DFT results

r2SCAN gives tetragonal FeGaCrO4 (P4_122) a calculated direct band gap of 0.54 eV. HSE06 predicts that triclinic Bi8In2RhIrTa4O28 (P1) has a calculated direct band gap of 2.34 eV, a calculated Eg (with SOC) of 1.87 eV, a crystal density of 9.06 g/cm³ and an energy relative to the most stable decomposition products of 28 meV/atom.